DFT results

1. Ge2 Th1 Zn1 (I4/mmm, no. 139): r2SCAN unscreened plasma energy of free electrons 2.76 eV, least unscreened plasma energy over polarisations 1.49 eV, lowest plasmon 15.06 eV, sunlight absorbed by an opaque piece 45 %, daylight through a 10 nm film 18 %, width of hyperbolic range 0.00 eV
2. C6 Hf5 Sc1 (C2/m, no. 12): r2SCAN unscreened plasma energy of free electrons 4.48 eV, lowest plasmon 16.07 eV, plasmonic quality −ε1/ε2 at 633 nm 0.14, sunlight absorbed by an opaque piece 46 %, daylight through a 10 nm film 38 %, width of hyperbolic range 0.00 eV